{"compound": "Al₂O₃ (amorphous, 7.2 surface F per nm²)", "system": "C atom (bonded to 3 F and C; one of 2 alike) of intact adsorbed hexafluoroacetylacetone (enol), coverage 0.90 per nm²", "method": "r²SCAN ΔSCF on r²SCAN+rVV10 geometries", "remark": "its lab check passed, but had no case like this; one small patch, and a learned potential made the glass; the surface is metastable, as it has a lower form", "core-level C 1s binding energy (from the vacuum level of the adsorbate-free surface, calibrated to one measured line) [eV]": 299.01}
{"compound": "α-cristobalite SiO₂ (101) with silanol number αOH = 4.9 nm⁻² (single silanols)", "system": "C atom (in a molecule with no bond to the surface; bonded to H, 2 C and Ir; one of 8 alike) of intact adsorbed (1,3-cyclohexadiene)(methylcyclopentadienyl)iridium, coverage 0.61 per nm²", "method": "PBEsol ΔSCF on r²SCAN+rVV10 geometries", "remark": "its lab check passed, but had no case like this", "core-level C 1s binding energy (from the vacuum level of the adsorbate-free surface, calibrated to one measured line) [eV]": 290.01}
{"compound": "hydroxylated monoclinic HfO₂ (1̄11) facet with 2.3 terminal OH and 2.3 μ-OH groups per nm²", "system": "C atom (in C9H23HfN3; bonded to 3 H and C; one of 3 alike) of the adsorbed product of the step O-Hf(NEtMe)3* + O → O-Hf(NEtMe)2(NMeCHMe)* + OH (earlier: Hf(NEtMe)4 binds at O-H and loses NEtMe as HNEtMe), coverage 0.76 per nm²", "method": "PBEsol ΔSCF on r²SCAN+rVV10 geometries", "remark": "its lab check passed, but had no case like this; the product may have lower forms", "core-level C 1s binding energy (from the vacuum level of the adsorbate-free surface, calibrated to one measured line) [eV]": 289.72}